DFT results

When rock-salt AlN doped with 4.17 at.% Sc (cation basis) (stress-free, one quasi-random Al46Sc2N48 cell) is calculated with HSE06 on r²SCAN+rVV10 geometries (remark: this method missed its lab check), the calculated bandgap (counting any defect levels) is 4.96 eV.

We ran rev-vdW-DF2 on a bilayer of WSSe (S-W-Se from the bottom) on MoSSe (S-Mo-Se from the bottom) in AbA CbC stacking (sites lettered from the bottom, anions in capitals, strained to a common lattice) (remark: not checked against measurements) and found that its calculated bandgap is 1.16 eV.

When polar orthorhombic (Pca21) ZrO2 with Al on 6.25% of the cation sites and compensating vacancies on 1.56% of the O sites ((001) film at -2% biaxial strain, one quasi-random Zr30Al2O63 cell, uniform polarization reversal with oxygen crossing the cation planes, through Pbcm) is calculated with HSE06 on r²SCAN+rVV10 geometries, the calculated bandgap (at the transition state) is 4.93 eV.

We ran r²SCAN+rVV10 on Ga-doped wurtzite Al<sub>0.67</sub>Sc<sub>0.33</sub>N with Ga on 16.7% of cation sites (stress-free, one quasi-random Al24Sc16Ga8N48 cell) (remark: the same calculation in HSE06 missed its lab check) and found that its calculated bandgap (counting any defect levels) is 3.70 eV.

We ran PBEsol on monoclinic (P21/c) ZrO2 with Dy on 12.5% of the cation sites and compensating vacancies on 3.12% of the O sites (stress-free, one quasi-random Zr28Dy4O62 cell) (remark: not checked against measurements; 4f levels left out) and found that its calculated bandgap (counting any defect levels) is 3.53 eV.

We ran HSE06 on r²SCAN+rVV10 geometries on antipolar orthorhombic (Pbca) ZrO2 with Al on 3.12% of the cation sites and F on 1.56% of the anion sites (stress-free, one quasi-random Zr31AlO63F cell) (remark: not checked against measurements) and found that its calculated bandgap (counting any defect levels) is 5.40 eV.

When Al-substituted wurtzite ZnO (cation-site fraction 12.5%) with compensating cation vacancies (cation-site fraction 6.25%) (stress-free, one quasi-random Zn39Al6O48 cell) is calculated with HSE06 (remark: this method missed its lab check), the calculated bandgap (counting any defect levels) is 2.55 eV.

We ran LDA on Ca<sub>4</sub>Hf<sub>3</sub>O<sub>10</sub> (space group No. 14) (remark: this method missed its lab check; the Ruddlesden-Popper cell can't hold tilts that may lower it) and found that its calculated bandgap is 4.52 eV.

We ran HSE06 on r²SCAN+rVV10 geometries on layered hexagonal (held flat) GaN with Gd on 16.7% of the cation sites (clamped to the wurtzite phase's (0001) plane at -1% biaxial strain, one quasi-random Ga40Gd8N48 cell) (remark: this method missed its lab check; 4f levels left out) and found that its calculated bandgap (counting any defect levels) is 2.80 eV.

We ran HSE06 on r²SCAN+rVV10 geometries on HfO<sub>2</sub>:Gd,Si (antipolar Pbca, Gd = 6.25% of cations, Si = 3.12% of cations, compensating V_O = 1.56% of O sites) (stress-free, one quasi-random Hf29Gd2SiO63 cell) (remark: not checked against measurements; 4f levels left out) and found that its calculated bandgap (counting any defect levels) is 5.88 eV.

When monolayer InSe on a polar monolayer of α-In2Se3-type Al2Te3 (1×1 on 1×1 cells, the polar layer strained to fit, the polar layer's dipole towards InSe, which lies on its fourfold side) is calculated with rev-vdW-DF2 with spin-orbit coupling (remark: not checked against measurements; rough, as the gap is nearly or fully closed), the calculated bandgap is 0.00 eV.

We ran HSE06 on tetragonal P42/nmc HfO<sub>2</sub> with Fe substituting 12.5% of the cation sites and charge-compensating vacancies on 3.12% of the O sites (stress-free, one quasi-random Hf28Fe4O62 cell) (remark: not checked against measurements; the tetragonal cell is distorted, and is tetragonal only on average) and found that its calculated bandgap (counting any defect levels) is 3.65 eV.